LiFeSn2O6 (space group C2/c), (001) surface, 11.0 Å film | r2SCAN+rVV10 (remark: not the ground state; doubtful: the result may have an error that comes from the set-up or the analysis) | maximum local spin moment: 3.991 Bohr magnetons
FePt2 (space group P63/mmc) | HSEsol | computed band-gap energy: 0.0 eV
Ca2Hf3O8 (space group C2/m) | MACE-MPA-0 (machine-learned potential) | bulk elastic modulus: 118 GPa
PtNi2CuAl4 (space group P4mm, #99) | MACE-MPA-0 (machine-learned potential) | E_f: -0.6 eV/atom
Mn2Co (space group I4_1/amd, #141) | PBEsol (remark: not the ground state; doubtful) | E_f: 0.0 eV/atom
Bi2OS2 (space group C2/m, #12) | PBEsol | E_f: -0.7 eV/atom
Mg2Cd4Se3Te3 (space group Cm, #8), neutral Mg monovacancy (V_{Mg}) (next to 3 Se and 1 Te), pure-element reservoirs, 36-atom supercell | AM05 (remark: doubtful: it includes the strain energy of another functional's geometry) | formation enthalpy: 4.0 eV
CoPt2O6 (space group P-31m), (10-10) surface, 13.2 Å film | HSE06 | maximum local spin moment: 3.121 Bohr magnetons
Cu2HfS3 (space group P21/m), (010) surface, 9.1 Å film | r2SCAN+D3(BJ) | VBM depth below vacuum: 5.3 eV
ScTiIrNi (space group F-43m, #216) | r2SCAN | atomic volume: 15 A^3/atom
CuIn3 (space group P21/m) | r2SCAN | lattice constant a: 4.259 Å | length of lattice vector b: 7.883 Å | lattice parameter c: 5.444 Å | density: 7.840 g/cm3 | mean nearest-neighbour distance: 2.757 Å | interaxial angle β in the conventional cell: 109.0 °
Sc4IrCu2Al (space group R-3m), Zr substituting for Sc (next to 3 Al, 4 Cu, 1 Ir and 6 Sc), 1 in 16 | r2SCAN+SOC | DOS within ~0.4 eV of E_F: 0.571 states/eV per atom
La3PAs2 (001) surface (space group Immm, #71), 12.9 Å slab | LDA | DOS within ~0.2 eV of E_F: 0.239 states/eV per atom
RhTeBr (space group P3m1, #156), atomically thin sheet, 2-layer slab | r2SCAN+D3(BJ) (remark: doubtful) | electron affinity (EA): 4.0 eV
Na2LaBiTe4 (space group P2/m), neutral La-on-Na antisite (site 2 of 2), 32-atom cell, from the pure elements | HSE06 (remark: doubtful: it includes the strain energy of another functional's geometry) | formation enthalpy: -0.5 eV
CsKPdH4 (space group I-4m2), (100) surface, 6.1 Å film | r2SCAN+D3(BJ)-ATM (remark: doubtful: it includes the strain energy of another functional's geometry) | surface energy γ: 0.2 J m⁻²
Ag3Br2Cl2 (100) surface (space group P-1, #2), 7.8 Å slab | r2SCAN | VBM depth below vacuum: 6.6 eV
Zr3TiS8 (space group R-3m, #166) | HSE06+D3 | lattice constant a: 7.199 Å | lattice parameter c: 18.26 Å | density: 3.513 g/cm3 | mean nearest-neighbour distance: 2.483 Å | avg. interlayer spacing: 6.088 Å
Hf2NbCr2C5 (space group R3m) | PBEsol | DOS within ~0.4 eV of E_F: 0.440 states/eV per atom | spin polarization P close to the Fermi level: 25.58 % | maximum local spin moment: 1.228 Bohr magnetons
BaMnRhP2 (space group I-4m2), neutral P vacancy, 25-atom cell, from the pure elements | r2SCAN (remark: doubtful: it includes the strain energy of another functional's geometry) | formation enthalpy: 1.8 eV
Mg5Rh4Pt (space group P4/mmm), Pd substituting for Pt, 1 in 4 | r2SCAN | lattice constant a: 3.098 Å | lattice parameter c: 15.50 Å | mean dopant–neighbour distance over the 8 closest atoms: 2.727 Å | relative change in mean atomic volume: 0.102 %
HgZn2S3 (11-20) surface (space group P3m1, #156), 7.8 Å slab | LDA | electron affinity (EA): 4.1 eV
Ga6PSb5 (space group Pm, #6) | vdW-DF3-opt2 | DOS within ~0.4 eV of E_F: 0.057 states/eV per atom
SrSnTeO6 (11-20) surface (space group P312, #149), 8.0 Å slab | r2SCAN | computed band-gap energy: 2.1 eV
Pd2Si (space group P31m), In substituting for Si (site 2 of 2), 1 in 9 | LDA | DOS within ~0.4 eV of E_F: 0.259 states/eV per atom
calcium molybdenum oxide (space group P4/nbm, #125) | LDA (remark: doubtful: it includes the strain energy of another functional's geometry) | E_f: -2.9 eV/atom; vs expt.: CaMoO4 (tetragonal, I41/a): formation enthalpy = -1546 kJ/mol, or -2.6705 eV/atom (298 K)
CoNi3Al2 (space group P4mm, #99), Ga substitutional on Al (Ga_{Al}) (next to 4 Co and 4 Ni), 1-in-8 replacement | PBEsol | substitution energy: 0.4 eV
γ-lead tetragermanate | HSE06 | computed widest gap in the density of states around E_F: 5.326 eV | computed gap between the highest occupied and lowest unoccupied levels: 5.326 eV
La8P3NTe4 (space group R-3m) | TM | DOS within ~0.4 eV of E_F: 0.402 states/eV per atom
RuIr3 (space group P6_3/mmc, #194), Co substitutional on Ir (Co_{Ir}), 1-in-18 replacement | TM (remark: doubtful: it includes the strain energy of another functional's geometry) | substitution energy: 0.1 eV
TaSi3C4 (space group Amm2, #38), neutral Ta monovacancy (V_{Ta}), pure-element reservoirs, 32-atom supercell | vdW-DF-cx (remark: doubtful: it includes the strain energy of another functional's geometry) | formation enthalpy: 2.8 eV
YSc2Al3N6 (space group P-3m1), neutral Al-on-Y antisite, 48-atom cell | PBE0 | computed widest gap in the density of states around E_F: 1.987 eV | computed gap between the highest occupied and lowest unoccupied levels: 1.987 eV